compound, theory, remark, result
In0.4375Ga0.5625As0.4375Sb0.5625/In0.25Al0.75Sb on InAs(001), HSE06 with spin–orbit coupling, -, electron barrier from the first layer into the second 0.897 eV; hole barrier from the first layer into the second 0.0222 eV; computed first layer's gap 0.307 eV; computed second layer's gap 1.23 eV
In0.625Al0.0625Ga0.3125As/AlAs0.75Sb0.25 on InP(001), HSE06 with spin–orbit coupling, -, electron barrier from the first layer into the second 0.710 eV; hole barrier from the first layer into the second 0.160 eV; computed first layer's gap 0.630 eV; computed second layer's gap 1.50 eV
"InxGa1−xAs (x = 0.75)/Al0.625Ga0.375As0.75Sb0.25 interface, (001) orientation, at the in-plane lattice constant of In0.25Al0.75As", HSE06 with spin–orbit coupling, -, electron barrier from the first layer into the second 1.02 eV; hole barrier from the first layer into the second 0.143 eV; computed first layer's gap 0.468 eV; computed second layer's gap 1.63 eV
In0.25Ga0.75As/MgS on GaAs(110), HSE06 with spin–orbit coupling, this method failed a lab check: barrier for electrons, electron barrier from the first layer into the second 0.759 eV